DFT results

r2SCAN predicts that Hg2Sb2O7 (space group Fd-3m) has a Hg-site V$_{zz}$ of -27.2 ×10²¹ V/m², a η of the EFG at Hg of 0.00, a Hg quadrupolar coupling constant C$_{Q}$ (absolute value) of 255 MHz and a Hg NQR frequency ν$_{NQR}$ (highest line) of 127 MHz. r2SCAN gives Pt$_{2}$SrBa (space group P-6m2) a Pt-site V$_{zz}$ of -40.8 ×10²¹ V/m² and a η of the EFG at Pt of 0.00.